Simulation summary

According to RPBE//rev-vdW-DF2, Mo(NH)(OH)Cl2 on Mo/N-terminated β-Mo2N(001) (remark: the same calculation in rev-vdW-DF2 missed its lab check; the program warned about an electronic state) has a ΔE_form, energy zero set by solid Mo and HCl, NH3, H2O and H2 gases of -3.29 eV.
According to r2SCAN+rVV10//rev-vdW-DF2, Cu(111) with adsorbed CH3C(CH2)NC(CH3)NC(CH2)CH2 (remark: the same calculation in rev-vdW-DF2 missed its lab check) has a formation energy (gas-phase references: CH4, NH3, H2) of 9.25 eV.
At the rev-vdW-DF2 level, Al(CH2CHCH2)(CH3) adsorbed on Al/Co-terminated CoAl(110) (remark: this method missed its lab check) shows a formation energy (reference species: Al(s), CH4(g), H2(g)) of 1.27 eV.
At the r2SCAN+rVV10//rev-vdW-DF2 level, Ir(C2H4)2Cp adsorbed on Si-terminated IrSi(011) (axes b < a < c) (remark: the same calculation in rev-vdW-DF2 missed its lab check; an adsorbed state has a lower form, perhaps behind a barrier) shows a formation energy (against Ir(C2H4)2Cp(g)) of -1.41 eV and a formation energy (reference species: Ir(s), CH4(g), H2(g)) of 10.53 eV.
According to RPBE//rev-vdW-DF2, Ni(111) with adsorbed Al(CH3)Cl (remark: the same calculation in rev-vdW-DF2 missed its lab check; some starts fell apart, so it may be short-lived) has a formation energy (reference phases: Al(s), CH4(g), HCl(g), H2(g)) of -1.30 eV.
At the r2SCAN meta-GGA level, substitutional N on the O site in amorphous Ga-Zn-O (Ga:Zn = 5:1) (O site, d(O–Ga) = 1.84, 1.86 Å and d(O–Zn) = 2.03 Å in the pristine structure, EF = E_CBM, chemical potentials from ½N2 and ½O2) (remark: a learned potential made the glass; not checked against measurements, and a related check on crystals missed; one site in one model) shows a defect formation energy E^f[X^q] for q = +1 of 6.18 eV and a defect formation energy E^f[X^q] for q = -1 of 3.21 eV.
According to RPBE//rev-vdW-DF2, Mo(CH2CHCH2)Cp adsorbed on Mo(321) (remark: the same calculation in rev-vdW-DF2 missed its lab check) has a formation energy (reference species: Mo(s), CH4(g), H2(g)) of 8.11 eV.
At the HSE06 hybrid DFT level, interstitial H near the Si0.5Ge0.5/Si(001) interface, with the Si0.5Ge0.5 pseudomorphic (4.1 Å into the Si from interface 1, bonded to 2 Si at charge +1, bonded to 1 Si at charge -1, Fermi level at the VBM of Si0.5Ge0.5, against H2 molecules) (remark: one site in one model; not checked against measurements) shows an E^f (q = +1) of 1.38 eV, an E^f (q = 0) of 1.78 eV and an E^f (q = -1) of 1.91 eV.
At the r2SCAN+rVV10//rev-vdW-DF2 level, SiF2I adsorbed on Si-terminated hexagonal MoSi2(10-11) (remark: the same calculation in rev-vdW-DF2 missed its lab check) shows a formation energy (gas-phase reference states: HF, SiH4, HI, H2) of -4.41 eV.
According to rev-vdW-DF2, adsorbed H atom on Si-precovered Rh(211), Si precoverage 20.6 × 10¹⁴ cm⁻² (1.07 nm² of surface per periodic cell) (remark: this method missed its lab check on clean surfaces; the surface itself rearranges; the layer rearranges into a lower form than its reference) has a ΔE_form, H2(g) reference of -0.30 eV and an E_ads − E_ads(clean surface), positive if weaker of 0.26 eV.
According to r2SCAN+rVV10//rev-vdW-DF2, SiH2SiH2 adsorbed on Ni/Si-terminated NiSi(111) (remark: the same calculation in rev-vdW-DF2 missed its lab check) has a formation energy referenced to gas-phase SiH4 and H2 of -1.55 eV.
At the HISS level, an N vacancy near the interface of amorphous Al2O3 on amorphous Si3N4 (0.2 Å into the amorphous Si3N4 from interface 2, at a site bonded to 2 Al + 2 Si, Fermi level at the VBM of amorphous Si3N4, against N2 molecules) (remark: one site in one model; not checked against measurements) shows an E^f (q = +1) of 2.22 eV, an E^f (q = 0) of 4.22 eV and an E^f (q = -1) of 6.94 eV.
According to r2SCAN meta-GGA, oxygen vacancy (V_O) in the vicinity of the Al2O3/Si(001) interface (3.8 Å into the amorphous Al2O3 from interface 2, the lower (001) face of Si against Al2O3, at a site bonded to 3 Al, Fermi level at the VBM of Si, against O2 molecules) (remark: one site in one model; includes a wider rearrangement of the stack; not converged with the cell's size; an unsure charge correction; a lower structure may be missing; not checked against measurements) has an E^f (q = +2) of 5.67 eV.
At the HSE06 hybrid DFT level, vacant O site in amorphous In–Zn oxide (In:Zn = 1:1) (mean over 3 sites with 4 In around the O site, Fermi level at the conduction band minimum, against ½O2) (remark: a learned potential made the glass; not checked against measurements; some of its traps are shallow in r2SCAN, and may ionise in a larger cell) shows a defect formation energy E^f[X^q] for q = 0 of 3.20 eV.
According to rev-vdW-DF2, Al(N(CH3)3) adsorbed on Co(0001) (remark: this method missed its lab check) has a formation energy (reference phases: Al(s), CH4(g), NH3(g), H2(g)) of 0.89 eV.
At the optB88-vdW//rev-vdW-DF2 level, BH2 adsorbed on Ru(10-11) (remark: the same calculation in rev-vdW-DF2 missed its lab check) shows a formation energy referenced to gas-phase BH3 and H2 of -2.45 eV.
At the HISS level, nitrogen substituting for oxygen in amorphous indium gallium zinc oxide (In:Ga:Zn = 3:2:1) (O site originally coordinated by two Ga (1.88, 1.89 Å) and two In (2.25, 2.29 Å), Fermi level at the CBM, relative to ½N2 and ½O2) (remark: a learned potential made the glass; not checked against measurements, and a related check on crystals missed; one site in one model) shows a defect formation energy E^f[X^q] for q = +1 of 6.29 eV and a defect formation energy E^f[X^q] for q = -1 of 3.63 eV.
At the optB88-vdW//rev-vdW-DF2 level, SiH3SiHSiH3 adsorbed on Si-terminated Mo3Si(110) (remark: the same calculation in rev-vdW-DF2 missed its lab check; an adsorbate has partly split) shows a formation energy referenced to gas-phase SiH4 and H2 of -1.83 eV.
At the r2SCAN+rVV10//rev-vdW-DF2 level, Ir(211) with adsorbed CFO (remark: the same calculation in rev-vdW-DF2 missed its lab check) shows a formation energy (gas-phase reference states: H2O, CH4, HF, H2) of 0.97 eV.
At the HSE06 hybrid DFT level, a Si vacancy near the interface of HfO2 on Si(001) (4.6 Å into the Si from interface 1, the upper (001) face of Si against HfO2, at a site bonded to 4 Si, Fermi level at the VBM of Si, against Si) (remark: one site in one model; the defect moves or rebonds away from this site; not converged with the cell's size; not checked against measurements) shows an E^f (q = -1) of 3.34 eV.
At the HISS level, the hydrogen interstitial (H_i) in the vicinity of the interface between HfO2/SiO2 and Si0.75Ge0.25(001) coherently strained to silicon (0.6 Å into the amorphous SiO2 from interface 4, the lower (001) face of Si0.75Ge0.25 against SiO2, bonded to 2 Si at charge +1, bonded to 1 Si at charge -1, Fermi level at the VBM of Si0.75Ge0.25, against H2 molecules) (remark: one site in one model; a lower state of another sort isn't counted; not checked against measurements) shows an E^f (q = 0) of 1.10 eV.
At the r2SCAN+rVV10//rev-vdW-DF2 level, SiH3SiH2 on the Si-terminated (10-12) surface of TaSi2 precovered with 9.2 Cl/nm² (1.53 nm² of surface per periodic cell) (remark: the same calculation in rev-vdW-DF2 missed its lab check on clean surfaces; the surface itself rearranges; the layer rearranges into a higher form than its reference, and a lower one may exist; may include a further rebuilding of the surface; the layer is metastable) shows a formation energy referenced to gas-phase SiH4 and H2 of 0.63 eV and an E_ads − E_ads(clean surface), positive if weaker of 2.19 eV.
At the HSE06 (relaxed in HSE06) level, F at an interstitial site in amorphous In-Ga-Zn oxide (In:Ga:Zn = 2:3:1 at. ratio) (site where it relaxes to a fluoride ion in the -1 charge state, F coordinated to Ga (1.98 Å) and In (2.19 Å), Fermi level at the CBM, relative to ½F2) (remark: a learned potential made the glass; not checked against measurements; one site in one model) shows a defect formation energy E^f[X^q] for q = -1 of -3.32 eV.
According to r2SCAN meta-GGA, H at an interstitial site in amorphous In-Ga-Zn oxide (In:Ga:Zn = 4:2:3 at. ratio) (mean across sites, EF at CBM, reservoir ½H2) (remark: a learned potential made the glass; not checked against measurements) has a defect formation energy E^f[X^q] for q = +1 of -0.98 eV and an energy of formation at charge -1, taking only the hydride form for charge -1 of 1.35 eV.